An O atom (bonded to 3 In and 1 Ga at 1.91 to 2.58 Å) in amorphous In-Ga oxide (In:Ga = 3:1) (defect-free, quenched sample 2) was studied in r2SCAN with semicore states (remark: such values missed their lab check; a learned potential made the glass), where its C_Q(¹⁷O) equals -2.35 MHz. Within PBEsol on HSE06 geometries, nickel substituting for hafnium in monoclinic HfO<sub>2</sub> (charge 0, spin 1, about C1 symmetry, nucleus: Ni with 6 O at 1.86 to 2.18 Å, part of the defect and with the most spin) (remark: transition-metal guests' couplings missed their lab check; the ground state is unsure; not a gapped ground state in this method; the orbital term is left out, and may be large) is found to have an axial nickel-61 hyperfine coupling constant b (convention A∥ = a + 2b) of -35.2 MHz. Within scalar-relativistic Hartree-Fock, the As + Re system (two neutral atoms in free space) (lowest-energy electronic solution found, classical scattering integral over the repulsive part of the pair potential, energy as E<sub>CM</sub>) (remark: not checked against measurements) is found to have a momentum-transport cross section for collisions at 100 eV of 4.84 Å², a momentum-transport cross section for collisions at 300 eV of 3.05 Å², a momentum-transport cross section for collisions at 1000 eV of 1.71 Å² and a momentum-transport cross section for collisions at 3000 eV of 0.960 Å². Within LAK on r2SCAN geometries, an In atom (bonded to 6 O at 2.08 to 2.27 Å) in amorphous mixed oxide of indium, gallium and zinc in the atomic proportions 1:1:2 (defect-free, melt-quenched sample 1) (remark: such values missed their lab check, which had only other elements; a learned potential made the glass) is found to have a ¹¹⁵In nuclear quadrupole coupling constant (C_Q) of -181 MHz. Within HSE06 ΔSCF on r2SCAN geometries, an O atom (neighbours Zn at 1.90 Å (which has 4 O), Zn at 2.01 Å (4 O), In at 2.09 Å (5 O), In at 2.12 Å (6 O); 3.67 Å from the defect) at an O vacancy holding one H (charge +1; as H on metal; the missing O was bonded to 2 Ga and 2 Zn; nearest metals Zn at 1.7 Å, Ga at 1.7 Å, Ga at 2.3 Å, Zn at 2.6 Å and Zn at 3.6 Å) in amorphous-phase InGaZnO<sub>4</sub> (remark: not checked against measurements; a learned potential made the glass; without the cell's charged background, about 0.2 eV higher per unit of positive charge) is found to have an O 1s BE shift vs. mean O BE of the defect-free film of -0.26 eV. a parallel bilayer of MoS2 in AbA BcB stacking (at +1% biaxial strain, sites lettered from the bottom, anions in capitals) was studied in HSE06 on r2SCAN+rVV10 geometries (remark: not checked against measurements), where its splitting between the two highest valence bands at K equals 57 meV and its average electrostatic potential at the top-layer atoms relative to the bottom-layer atoms equals -51.6 mV. Silicon substituting for lanthanum adjacent to a native oxygen interstitial in A-type La<sub>2</sub>O<sub>3</sub> (lowest-energy structure taken separately for each charge) was studied in DD-r2SCAN (remark: not checked against measurements), where its minimum principal component of the elastic dipole tensor, charge state -1, Fermi level at the valence band maximum (positive for expansion) equals -2.8 eV, its intermediate principal double-force moment of the defect (elastic dipole, positive = expansive), charge -1, Fermi level at the top of the valence band equals 1.6 eV and its highest elastic dipole principal value for the defect with charge -1, Fermi level at the top of the valence band (expansion positive) equals 9.4 eV. Within PBE0-D3(BJ)//ωB97X-D3(BJ), cleavage of the TeO<sub>2</sub>F–F bond in gas-phase TeO<sub>2</sub>F<sub>2</sub> (remark: not checked against measurements) is found to have a bond cleavage energy at 0 K of 3.24 eV. Within HSE06 on r2SCAN geometries, an In atom (bonded to 5 O; 2.29 Å from the defect) at an O vacancy (charge +2; the missing O was bonded to 4 In; nearest metals In at 2.3 Å, In at 2.5 Å, In at 2.6 Å, In at 2.7 Å and Zn at 3.2 Å) in amorphous In-Zn oxide (In:Zn = 5:1) (remark: such values missed their lab check, which had only other elements; a learned potential made the glass) is found to have a ¹¹⁵In nuclear quadrupole coupling constant (C_Q) of 327 MHz. Within r2SCAN+rVV10, wurtzite Al<sub>0.75</sub>Sc<sub>0.25</sub>N containing 16.7 at.% lanthanum relative to total cations ((0001) layer biaxially strained by +2%, one Al<sub>28</sub>Sc<sub>12</sub>La<sub>8</sub>N<sub>48</sub> quasirandom cell, no configurational averaging) is found to have an average Born effective charge of Al perpendicular to the c axis of 2.67 e, a Z*<sub>33</sub>(Al), mean, with axis 3 along c of 2.76 e, an average Born effective charge of La perpendicular to the c axis of 3.86 e, a Z*<sub>33</sub>(La), mean, with axis 3 along c of 3.86 e, an average Born effective charge of Sc perpendicular to the c axis of 3.06 e and a Z*<sub>33</sub>(Sc), mean, with axis 3 along c of 3.39 e. Within r2SCAN, Ag interstitial in a-Ta<sub>75</sub>Si<sub>25</sub> (initially placed in the largest voids and relaxed, averaged over sites) (remark: a learned potential made the glass) is found to have a Bader charge of Ag at its equilibrium site of -0.99 e, a Bader volume of Ag at its equilibrium site of 18.0 Å3, a local magnetic moment of Ag in the relaxed position of 0.0 Bohr magnetons and a shortest interatomic distance from Ag after relaxation of 2.47 Å. Antimony substituting for gallium in wurtzite GaN (charge +1, spin 1/2, about C3v symmetry, nucleus: N with 3 Ga at 1.96 Å and 1 Sb at 2.12 Å, with the most spin) was studied in PBEsol on HSE06 geometries, where its ¹⁴N isotropic hyperfine coupling constant equals 73.1 MHz, its b(¹⁴N) in A∥ = a + 2b equals 8.30 MHz, its ¹⁴N nuclear quadrupole coupling constant equals 0.86 MHz and its N↑ − N↓ in the atom's Voronoi cell equals 0.176 electrons. Within HSE06-D3(BJ)//r2SCAN+rVV10, the reaction O-H* + HfCp(OMe)3 → O-Hf(C5H5)(OMe)2* + MeOH (HfCp(OMe)3 = (cyclopentadienyl)trimethoxohafnium) at a full inhibitor layer of acetic acid (bound by AcOH + OH* → C2H3O2* + H2O; 3.4 per nm²) on amorphous SiO<sub>2</sub> with 4.1×10¹⁴ OH/cm² (surface cell area 1.45 nm²) (remark: not checked against measurements; one patch of a glass that a learned potential made; the slab has a lower form) is found to have a TS energy relative to separated reactants of -0.16 eV, an energy barrier with respect to the adsorbed state of 0.59 eV, a transition-state destabilization by the inhibitor (positive if raised), inhibited minus uninhibited surface at their respective best sites of 1.01 eV, a final-state energy with products adsorbed, relative to reactants at infinite separation of -0.34 eV and an overall energy change of reaction from isolated reactants to isolated products of -0.19 eV. XeF<sub>2</sub> at the mono-H-terminated Si(110) surface, one H per topmost Si (0.80 intact molecules per nm²) was studied in r2SCAN+rVV10 (remark: at best metastable, as a reacted form is lower in r2SCAN+rVV10), where its q<sub>ads</sub> (Bader, net) equals -0.02 e and its E<sub>vac</sub>(after adsorption) − E<sub>vac</sub>(before adsorption) equals 0.00 eV. Within HSE06 on r2SCAN geometries, a Zn atom (bonded to 5 O; to 4 O without the defect; 2.76 Å from the defect) at interstitial H (charge -1; as a hydroxyl; nearest metals Zn at 2.4 Å, Zn at 2.5 Å, Ga at 2.5 Å, Zn at 2.8 Å and In at 3.1 Å) in amorphous mixed oxide of indium, gallium and zinc in the atomic proportions 1:3:2 (remark: such values missed their lab check; a learned potential made the glass; metals trap two of the electrons, and in HSE06 such forms are almost never as stable as charge +1; includes a lasting rearrangement of the glass; the sign means little, as η is near 1) is found to have a ⁶⁷Zn C_Q of 20.4 MHz. the gas-phase reaction SiCl3CH3 → SiCl2CH3 + Cl was studied in a collision-limit estimate on ωB97M(2)//PBE0-D3(BJ) with Lindemann falloff (remark: not checked against measurements), where its upper-limit log10 k (k in s⁻¹) at 300 °C with 100 Pa of N<sub>2</sub> as bath gas equals -25.2.